DFT results

Compound, Symmetry, System, Functional, Remark, Energy of formation [eV]
Sc4Y, "C2/m, no. 12", "neutral scandium monovacancy, 30-atom cell, Y-rich", vdW-DF2, doubtful: it includes the strain energy of another functional's geometry, 1.52